Calculated properties

thallium metavanadate(010) (space group Pbcm, no. 57), 21.9 Å film
functional: PBEsol
surface energy per unit area: 0.23 J/m2